compound & symmetry & case & functional & result & experiment \\
\hline
L12 Ni₃Fe & - & - & r²SCAN+rVV10 & density of electronic states g(E) within roughly 0.2 eV on either side of the Fermi level 0.583 states/eV per atom; mean carrier speed at the Fermi energy 3.923 10⁵ m/s; spin polarisation near the Fermi level -55.44 %; maximum local spin moment 3.201 Bohr magnetons & ordered moment 2.99 μB (Cu3Au type, for Fe, ordered state) \\
hexagonal ZnRh₃ & P-6m2, No. 187 & - & LDA & density of electronic states g(E) within roughly 0.2 eV on either side of the Fermi level 1.227 states/eV per atom; mean carrier speed at the Fermi energy 3.186 10⁵ m/s & - \\
AlIn2GaO4F4 & Cm & - & HSE & calculated Eg 3.63 eV & - \\
TiAg3 & P63/mmc & +1% biaxial strain in the (0001) plane & MACE-MPA-0 (machine-learned potential) & energy relative to the unstrained structure 1.657 meV atom⁻¹; mean in-plane stress σ∥ (positive = tensile) 1.472 GPa & - \\